Computed values

r2SCAN meta-GGA run on Ba3AgSb2O9 (space group P-3m1), neutral H interstitial, 45-atom cell (remark: doubtful: a missing or small moment may come from starting with too little spin, or none) finished: density of states N(E) averaged over approximately E_F ± 0.4 eV = 0.191 states/eV per atom
r2SCAN+D3(BJ) run on zinc-blende InP (space group F-43m), neutral In vacancy, 32-atom cell (remark: doubtful: the moment doesn't fit the electron count, so bands are partly filled on this k-mesh) finished: M_tot per cell = 1.905 Bohr magnetons, largest on-site spin moment = 0.238 Bohr magnetons
HSE06 hybrid DFT run on Ni2Ti3 (space group P4/mmm) finished: density of states N(E) averaged over approximately E_F ± 0.2 eV = 0.828 states/eV per atom
rMS-RPBEl run on CaRu4Y5 (space group P4/mmm) (remark: doubtful: it includes the strain energy of another functional's geometry) finished: E_form = -0.20 eV atom⁻¹
HSE06 hybrid DFT run on ordered Hg0.5Zn0.5S (space group Pmn21) finished: calculated minimum vertical band gap = 1.474 eV
DFT-LDA run on Al8Cr (space group I4/mmm), (001)-oriented surface, 7.8 Å thick finished: vacuum work function = 4.51 eV
DFT (PBEsol) run on KRbCl4F2 (space group P4/mmm) finished: volume = 25.4 A^3/atom
HSE06 hybrid DFT run on Cu3Se2TaTe2 (space group Cmm2), Zn atom occupying a Cu lattice site (Zn_Cu) (site 2 of 2), substituted fraction x = 1/12 (remark: doubtful: it includes the strain energy of another functional's geometry) finished: substitutional energy = 1.23 eV
AM05 run on In2AlTe4 (space group I-42m) finished: density of states N(E) averaged over approximately E_F ± 0.4 eV = 0.289 states/eV per atom
PET-OMat-S (machine-learned potential) run on Ge2Hf3SiTi3 (space group P31m), neutral Ge-on-Ti antisite defect (Ge_Ti), 27-atom supercell, referenced to the pure elements finished: defect formation energy = 0.98 eV
PBEsol+SOC run on Sc2FePt (space group P4/mmm) finished: density of states N(E) averaged over approximately E_F ± 0.2 eV = 0.316 states/eV per atom
DFT (PBEsol) run on ordered Sn0.4Si0.6 (space group Cm), neutral vacancy on the Sn sublattice (V_Sn) (site 1 of 4), 30-atom host supercell, Si-rich regime (remark: doubtful: a label or description may not fit the structure that was computed) finished: defect formation energy = 1.16 eV
HSEsol run on Ba3O6Ti2 (space group I4/mmm), (101)-oriented surface, 7.8 Å thick finished: vacuum work function = 2.18 eV
optB86b-vdW run on RuSeTe (space group P21/c), (001)-oriented surface, 12.3 Å thick (remark: doubtful: it includes the strain energy of another functional's geometry) finished: surface formation energy = 1.02 J m-2
BEEF-vdW run on Al2CaZn2 (space group Cmme), Tl atom occupying an Al lattice site (Tl_Al) (5-fold site), substituted fraction x = 1/12 (remark: doubtful: it includes the strain energy of another functional's geometry) finished: substitutional energy = 0.61 eV
vdW-DF2 run on Al4CuNi2 (space group R3m), (11-20)-oriented surface, 4.1 Å thick finished: vacuum work function = 4.55 eV
r2SCAN meta-GGA run on Ag2BInSe4 (space group I-4) finished: E_form = -0.33 eV atom⁻¹
HSE06 hybrid DFT run on ordered Hf0.5Zr0.5TiAs (space group I4mm), (100)-oriented surface, 5.6 Å thick finished: vacuum work function = 3.72 eV
DFT-LDA run on Au2Bi3Cu4Sn3 (space group P3m1) finished: density of states N(E) averaged over approximately E_F ± 0.4 eV = 0.415 states/eV per atom
HSE06 hybrid DFT run on Al3BaMn (space group Pm-3m), K atom occupying a Ba lattice site (K_Ba), substituted fraction x = 1/8 (remark: doubtful: it includes the strain energy of another functional's geometry) finished: substitutional energy = 1.50 eV
HSE06 hybrid DFT run on Sn4Ti6Y (space group R-3m) (remark: doubtful: it includes the strain energy of another functional's geometry) finished: E_form = -0.46 eV atom⁻¹
DFT (PBEsol) run on Fe2Ni3Pt3 (space group I4122) finished: lattice constant a = 5.303 Å, c lattice constant = 14.36 Å
SOGGA run on Co3Mo2Si4 (space group Imm2) (remark: doubtful: it includes the strain energy of another functional's geometry) finished: E_form = -0.44 eV atom⁻¹
TM run on H6Rb3Rh (space group Fm-3m), Sr atom occupying a Rb lattice site (Sr_Rb) (6-fold site), substituted fraction x = 1/12 (remark: doubtful) finished: M_tot per cell = 0.407 Bohr magnetons, largest on-site spin moment = 0.052 Bohr magnetons